Calculated properties

Within DD-PBE0 on HSE06 geometries, a defect pair of As on the Si site and Si on the C site in 4H-SiC (space group P63mc, No. 186) (4H polytype, charge 0, spin 1/2, on the hexagonal site of C and the quasi-cubic site of Si, about Cs symmetry, nucleus: As with 3 C at 1.97 to 1.98 Å and 1 Si at 2.21 Å, part of the defect and with the most spin) (remark: this charge is never the stable one) is found to have an arsenic-75 quadrupolar coupling constant CQ of -148 MHz and a net spin within the atom's Voronoi cell of 0.153 electrons. A defect pair of As on the Ga site and Te on the As site in zinc-blende GaAs (space group F-43m, No. 216) (charge 0, spin 1/2, about C3v symmetry, nucleus: As with 4 Ga at 2.45 to 2.46 Å, 6.15 Å from the atom with the most spin, mean of 6 alike) was studied in PBEsol on HSE06 geometries (remark: rough, as it's sensitive to the k-mesh), where its arsenic-75 quadrupolar coupling constant CQ equals 6.83 MHz.